1. orthorhombic AuAgSn8 (C222): DFT (PBEsol) formation energy -0.1 eV/atom
2. tetragonal RuNiSi4 (P4/mmm): DFT (PBEsol) bulk modulus 170 GPa
3. SnSi2O6 (C222): SevenNet-0+D3(BJ) (machine-learned potential) volume 16 Å³/atom
4. GaAlN2 (Ima2): DFT (PBEsol) volume 11 Å³/atom
5. hexagonal Cr4ZnSiC2 (P-6m2), +0.8% biaxial strain parallel to (0001): r2SCAN meta-GGA density of states within about 0.2 eV of the Fermi level 0.594 states/eV per atom
6. AlBNAs (P-6m2), on the lattice of GaBNAs: r²SCAN+D3(BJ) computed band gap 0.9 eV
7. trigonal InScNP (P3m1), +0.75% biaxial strain parallel to (0001): GW (G0W0 from PBE) computed smallest direct gap 1.825 eV
8. monoclinic ordered W0.25Mo0.75Se0.75Te1.25 (Pm), -1.5% biaxial strain parallel to (001): PBE+D3(BJ) density of states within about 0.4 eV of the Fermi level 0.320 states/eV per atom, energy relative to the unstrained cell 5.269 meV/atom, mean in-plane stress, positive in tension -2.489 GPa